DFT results

crystal	space group	system	method	remark	substitution energy E_sub [eV]
Ga6TeSe2S3	P3m1	Hg substituting for Ga (site 3 of 6), 1 in 18	rev-vdW-DF2	-	1.33
Heusler GaMnCo2	-	Mo dopant on a Co site, 1/16 substitution	DFT (PBEsol)	doubtful	1.09
ZnCdGeO4	Imma	Sb dopant on a Zn site, 1/4 substitution	r2SCAN+SOC	-	3.38
AlAu2Zr3	Fd-3m	Zn dopant on an Au site, 1/8 substitution	HSE06 hybrid DFT	doubtful: it includes the strain energy of another functional's geometry	0.45
PtCs4O4	I4/m	N dopant on an O site, 1/16 substitution	r2SCAN meta-GGA	-	3.51
LiNbO3-type TaLiO3	-	Sc dopant on a Li site, 1/8 substitution	DFT-LDA	doubtful: it includes the strain energy of another functional's geometry	-0.45
Ti2LaKO6	C2/m	N dopant on an O site (4-fold site), 1/18 substitution	SevenNet-0+D3(BJ) (machine-learned potential)	-	4.71
AlPd9Zr2	P4/mmm	Ta dopant on a Zr site, 1/4 substitution	mBEEF	doubtful: it includes the strain energy of another functional's geometry	1.40